Calculated properties

1. InCmCl6 (space group C2): r2SCAN+rVV10 mean electron effective mass 1.50 electron masses
2. CrBeY3S7 (space group P63, hexagonal): r2SCAN mean electron effective mass 3.20 electron masses
3. NH4H2PO4 (space group P212121, orthorhombic): r2SCAN+rVV10 mean electron effective mass 0.56 electron masses
4. K2NaV3F12 (space group R-3): r2SCAN+U mean electron effective mass 42.00 electron masses
5. IrLiCs2H6 (space group P-3m1, trigonal): r2SCAN mean electron effective mass 0.82 electron masses
6. C11H12F2N4O3 (space group P21): r2SCAN+rVV10 mean electron effective mass 9.00 electron masses
7. NiCoP2O7 (nickel cobalt pyrophosphate) (space group C2, monoclinic): r2SCAN+U mean electron effective mass 38.00 electron masses
8. C8H18O4S4 (space group C2/c, monoclinic): r2SCAN+rVV10 mean electron effective mass 16.00 electron masses
9. KTlAg2I4 (space group I222): r2SCAN+rVV10 mean electron effective mass 1.80 electron masses
10. Pd2BaSe4 (space group P21/m, monoclinic): r2SCAN+rVV10 mean electron effective mass 0.68 electron masses
11. GaMn2YSr2O7 (space group Ima2, orthorhombic): r2SCAN+U mean electron effective mass 0.65 electron masses
12. Ni2O4B (space group Pnma, orthorhombic): r2SCAN+U mean electron effective mass 3.10 electron masses
13. Sr6YCrB6O18 (space group R-3, rhombohedral): r2SCAN+U mean electron effective mass 10.00 electron masses
14. PtAgKF6 (space group P-31c, trigonal): r2SCAN mean electron effective mass 2.00 electron masses
15. Tl2MoO4 (space group C2): r2SCAN mean electron effective mass 2.70 electron masses
16. Ag2SrBaSe2F2 (space group P4mm, tetragonal): r2SCAN mean electron effective mass 0.34 electron masses